Computed values

r2SCAN+U run on TiAlCdGdO6 (P-1, no. 2) finished: formation energy = -3.1 eV/atom
r2SCAN+U run on MoNbO4 (I41md, no. 109) finished: formation energy = -2.6 eV/atom
r2SCAN+rVV10 run on Hg2LiCsBr6 (C2/m, no. 12) finished: formation energy = -1.1 eV/atom
r2SCAN meta-GGA run on NaHg2TaF6 (Fm-3m) finished: formation energy = -2.6 eV/atom
HSE06 hybrid DFT run on Be2CaO3 (Cmc21, no. 36) finished: formation energy = -2.9 eV/atom
r2SCAN+rVV10 run on BiMgBaBr (P-3m1, no. 164) finished: formation energy = -1.4 eV/atom
HSEsol run on SrH2 (P6/mmm, no. 191) finished: formation energy = -0.2 eV/atom; vs experimental value: SrH2 (distorted PbCl2 type, Pnma): formation enthalpy = -42.3 kcal/mol
r2SCAN meta-GGA run on Bi2S11 (Pmn21, no. 31), no spin finished: formation energy = -0.1 eV/atom
r2SCAN meta-GGA run on PdFe2P (I-42m, no. 121) finished: formation energy = -0.2 eV/atom
r2SCAN+rVV10 run on Ga(SO4)F (Cm) finished: formation energy = -1.9 eV/atom
r2SCAN+rVV10 run on Sr3P4 (Fdd2) finished: formation energy = -1.2 eV/atom
r2SCANh run on ilmenite-type LiAsO3 (R-3) finished: formation energy = -1.7 eV/atom